rev-vdW-DF2 run on WOBr3 [#12] finished: electronic DOS in a window of about ±0.2 eV centered on the Fermi energy = 0.957 states/eV per atom